1. orthorhombic CaGeO3 perovskite, Sn substituting for Ge (SnGe), substituted fraction x = 1/8: DFT (r2SCAN) a 5.340 Å, b-axis length 7.510 Å, c-axis lattice parameter 5.299 Å, average distance from the dopant site to its 6 nearest neighbors 2.021 Å, change in average atomic volume 2.611 %
2. rhombohedral Sc4IrNi2 [R-3m]: DFT (PBEsol) lowest Γ-point phonon frequency excluding acoustic modes (imaginary reported as negative) 124.3 cm^-1
3. monoclinic CoNi2Si3 [P2_1/m]: DFT (PBEsol) theoretical band-gap energy 0.00 eV
4. rhombohedral V3Mo4 [R-3]: DFT (PBEsol) D(E) averaged from about 0.4 eV below to about 0.4 eV above E_F 0.724 states/eV per atom
5. AgIn2SbTe2 [Cmc21]: hybrid DFT (HSE06) a 13.85 Å, b-axis length 7.958 Å, c-axis lattice parameter 7.606 Å, ρ_calc 5.662 g/cm3, nearest-neighbor distance averaged over all atoms 2.778 Å, shortest interatomic contact 2.723 Å
6. Ni4In3Bi3 [Pm]: PET-OMat-S (machine-learned potential) polycrystalline shear modulus in the Voigt-Reuss-Hill approximation 19.41 GPa, Hill Young's modulus E_H 53.20 GPa, Hill-averaged Poisson ratio 0.371
7. Mg2Y3Ag [P4/mmm], (110) surface, 10.4 Å film: r2SCAN+SOC D(E) averaged from about 0.2 eV below to about 0.2 eV above E_F 1.046 states/eV per atom
8. monoclinic HgAl3GaSb4Te [Pm]: DFT (PBEsol) volume 30.1 Å^3/atom
9. (110) monoclinic CsZnBr3 surface [C2/m], t_film = 7.7 Å: hybrid DFT (HSE06) VBM depth below vacuum 7.29 eV
10. tetragonal Ca2Rh3AlSi4 [P-4m2]: WC D(E) averaged from about 0.4 eV below to about 0.4 eV above E_F 0.506 states/eV per atom
11. tetragonal Cd2GeSe4 [I-4], neutral O at an interstitial site (O_i), vs. pure elements, 35 atoms/cell: r2SCAN+D3(BJ) E_form -0.48 eV
12. monoclinic LaCu4Al8 [C2/m]: r2SCAN+D4+SOC D(E) averaged from about 0.4 eV below to about 0.4 eV above E_F 0.264 states/eV per atom
13. rhombohedral Ba3W2O9 [R-3c], Al substituting for W (AlW), substituted fraction x = 1/4: DFT (PBEsol) total spin moment per cell 3 Bohr magnetons, highest spin moment of any atom 0.532 Bohr magnetons
14. triclinic Ni2SeTe2 [P-1]: DFT (PBEsol) D(E) averaged from about 0.2 eV below to about 0.2 eV above E_F 0.607 states/eV per atom
15. (100) tetragonal SrRuRhP2 surface [I-4m2], t_film = 7.9 Å: DFT (PBEsol) E_surf 1.55 J/m^2
16. orthorhombic Ir6CoGa5 [Immm], neutral vacancy on the Ir sublattice (VIr) (8-fold site), 24-atom supercell: DFT (PBEsol) D(E) averaged from about 0.4 eV below to about 0.4 eV above E_F 0.563 states/eV per atom, spin polarization around the Fermi energy -32.85 %, total spin moment per cell 4.259 Bohr magnetons, highest spin moment of any atom 1.688 Bohr magnetons
17. tetragonal TiNbSe [P4/nmm]: r2SCAN+D3(BJ) a 3.345 Å, c-axis lattice parameter 9.805 Å
18. Y2Sc2Sb3Te [Cmmm]: DFT (r2SCAN) volume 27.9 Å^3/atom
19. (110) cubic ScZrRuIr surface [F-43m], t_film = 6.8 Å: DFT (r2SCAN) theoretical band-gap energy 0.00 eV
20. double perovskite Ba2EuNbO6 [I4/m]: DFT (PBEsol) D(E) averaged from about 0.4 eV below to about 0.4 eV above E_F 0.661 states/eV per atom, spin polarization around the Fermi energy 100 %, highest spin moment of any atom 6.005 Bohr magnetons
21. Si [C2/m], (110) surface, 10.8 Å film, hydrogen-capped: hybrid DFT (HSE06) slab thickness between the outermost non-H nuclei 10.35 Å, closest contact distance among atoms other than hydrogen 2.331 Å
22. cubic La6Al2NO [Fm-3m], Ga substituting for Al (GaAl), substituted fraction x = 1/8: hybrid DFT (HSE06) D(E) averaged from about 0.4 eV below to about 0.4 eV above E_F 0.415 states/eV per atom
23. orthorhombic La3AlO6 [Cmc2_1], P substituting for O (PO) (site 3 of 4), substituted fraction x = 1/24: DFT (PBEsol) total spin moment per cell 1 Bohr magnetons, highest spin moment of any atom 0.370 Bohr magnetons
24. rhombohedral BaTiO3 [R3m], Cu substituting for Ti (CuTi), substituted fraction x = 1/9: DFT (PBEsol) total spin moment per cell 2.998 Bohr magnetons, highest spin moment of any atom 0.888 Bohr magnetons